DFT results

We ran WC on AgAuGa2Zr8 [P422] (remark: doubtful: it includes the strain energy of another functional's geometry) and found that its energy of mixing from Zr4AgGa and Zr4AuGa in the I422 structure is 1.136 meV/atom.